Calculated properties

Calculations on Ba<sub>4</sub>Ru<sub>3</sub>O<sub>12</sub> (space group R-3m, No. 166) with r2SCAN meta-GGA yield a formation energy per atom of -2.06 eV/atom.

Calculations on Ag5Fe3F14 (space group R-3m) with HSE06 hybrid DFT yield a formation energy per atom of -1.99 eV/atom.

With r2SCAN meta-GGA, we obtain for ZrNbAl (space group Pmm2, No. 25) a formation energy per atom of -0.37 eV/atom.

With r2SCAN+rVV10, we obtain for MgGeAs2 (space group P41212) a formation energy per atom of -0.27 eV/atom.

With r2SCAN+U, we obtain for NiHf2O5 (space group Cmcm) a formation energy per atom of -2.91 eV/atom.

Calculations on BeB<sub>2</sub> (space group P6<sub>3</sub>/mmc, No. 194) with r2SCAN meta-GGA yield a formation energy per atom of 0.14 eV/atom. As measured, BeB2 (phase not stated) has a formation enthalpy of -15.5 kcal/mol (298 K).

Calculations on CoMnO<sub>2</sub> (space group Pna2<sub>1</sub>, No. 33) with r2SCAN+U yield a formation energy per atom of -1.60 eV/atom.

With r2SCAN+rVV10, we obtain for NaLiSrS<sub>2</sub> (space group P3m1, No. 156) a formation energy per atom of -1.78 eV/atom.

With r2SCAN+rVV10, we obtain for Ga<sub>2</sub>TaSe<sub>5</sub> (space group C2, No. 5) a formation energy per atom of -0.73 eV/atom.

Calculations on NaLiHgO2 (space group P4/nmm) with r2SCAN meta-GGA yield a formation energy per atom of -1.28 eV/atom.

Calculations on YPt<sub>7</sub>Al<sub>4</sub> (space group Immm, No. 71) (NSP calculation) with r2SCAN meta-GGA yield a formation energy per atom of -1.08 eV/atom.

Calculations on NiPd<sub>2</sub>Cu (space group I4/mmm, No. 139) with r2SCAN meta-GGA yield a formation energy per atom of -0.04 eV/atom.

Calculations on Ga<sub>4</sub>O<sub>3</sub> (space group Pbca, No. 61) with r2SCAN meta-GGA yield a formation energy per atom of -1.46 eV/atom.

Calculations on CuIrO3 (space group Cmmm) with r2SCAN meta-GGA yield a formation energy per atom of -0.74 eV/atom.

Calculations on Zn<sub>2</sub>InCrS<sub>5</sub> (space group P3m1, No. 156) with r2SCAN+rVV10 yield a formation energy per atom of -0.91 eV/atom.

Calculations on SrCd<sub>2</sub>Te<sub>2</sub>O<sub>7</sub> (space group C2, No. 5) with r2SCAN meta-GGA yield a formation energy per atom of -1.53 eV/atom.